compound  case  theory  remark  stretched Nb-Br bond length in the TS geometry (bond breaking) [angstrom]  transition-state net Bader charge of the adsorbate [e]
NbBr5(ads) → NbBr4(ads) + Br(ads) on Si-terminated NbSi2(10-12), N(CH3)2-precovered at 3.3 nm⁻²  1.53 nm² surface supercell  rev-vdW-DF2  the saddle has no imaginary mode on a rigid slab; the search may have missed a lower arrangement of the layer  3.15  -1.14